DFT results

Task: estimate the r2SCAN result for tetragonal SrMg4Cu2 [No. 136].
Answer: electrons per atom (filled shells, Cu 3d) 9.9 and band centre from the Fermi level (filled shells, Cu 3d) -2.99 eV

Task: estimate the r2SCAN result for UNi2In [Fm-3m].
Answer: nearest neighbours (Ni–In) 2.81 Å and nearest neighbours (U–Ni) 2.81 Å